Computed values

4H-CSi, pair made of Si on the C site and Si-site vanadium, 4H polytype, charge +2, spin 1/2, on the hexagonal site of C and the hexagonal site of Si, about Cs symmetry, nucleus: V with 4 C at 2.14 to 2.39 Å and 6 Si at 2.17 to 2.64 Å, part of the defect and with the most spin
functional: HSE06
remark: transition-metal guests' couplings missed their lab check; the orbital term is left out, and may be large
A(⁵¹V) principal value (smallest in magnitude): -25.0 MHz
principal ⁵¹V hyperfine coupling constant of intermediate magnitude: 39.9 MHz
largest-magnitude principal value of the ⁵¹V hyperfine tensor: -182 MHz
⁵¹V isotropic HFCC (core polarisation only): -211 MHz